DFT results

grain boundary on the (21$\bar{3}$0) plane in Ru / PET-MAD (a learned potential, grain ang: 20, relaxed ang: 14) / boundary energy γ 1.49 J/m2 / volume expansion per unit boundary area 0.225 Å
Ir Σ3(112) grain boundary / PET-MAD (a learned potential) / boundary energy γ 0.843 J/m2 / volume expansion per unit boundary area 0.202 Å
a Σ5 twist (100) grain boundary in Mo, second form / LDA (VASP, on a learned potential's structure) / boundary energy γ 2.56 J/m2